First-principles data

Q: What does HISS give for La$_6$PdIn$_2$ [P$\bar{6}$2m, hexagonal]?
A: The volume is 32.8 Å³ per atom.